## InP, Al_In, neutral, 1e20 defects/cm³
HSE06 (partly with r²SCAN force constants) + T-matrix and Boltzmann transport results
remark: the same calculation in r2SCAN missed its lab check
lattice thermal conductivity κL at room temperature in the mass-only approximation for defect scattering: 39.2 W m-1 K-1
phonon thermal conductivity at room temperature with defect-induced force-constant changes but no mass difference: 58.2 W m-1 K-1

## GaN, Mn_Ga, in its lowest form at each charge
DD-r²SCAN results
remark: not checked against measurements
relaxation volume in charge state +1 with the Fermi level at the valence band maximum: 0.0 Å^3
relaxation volume in charge state +1 with the Fermi level at the conduction band minimum: 6.0 Å^3
dE_f/dε_∥ ((001) biaxial strain, tension positive, charge state +1, EF = E_VBM): -63 meV/%
strain sensitivity of the defect formation energy under [100] uniaxial tensile stress, signed minimum over orientations (q = +1, Fermi level at VBM): -38 meV/%
maximum strain derivative of the defect formation energy over orientations, uniaxial tension along [100], charge state +1, Fermi level at the VBM: 13 meV/%